When HgCd2SSe2 (P3m1) is calculated with PBEsol+D3, the G_VRH is 12.42 GPa, the Young's modulus (Voigt–Reuss–Hill average) is 34.81 GPa, the elastic stiffness c11 is 80.60 GPa, the elastic stiffness c12 is 50.33 GPa, the elastic stiffness c13 is 46.35 GPa and the elastic stiffness c33 is 85.15 GPa.

When Cs2LiAlCl6 (Fm-3m) is calculated with PET-OMAD-S (machine-learned potential), the G_VRH is 12.17 GPa, the Young's modulus (Voigt–Reuss–Hill average) is 31.18 GPa, the elastic stiffness c11 is 32.43 GPa, the elastic stiffness c12 is 19.36 GPa, the elastic stiffness c44 is 18.44 GPa and the ν_VRH is 0.281.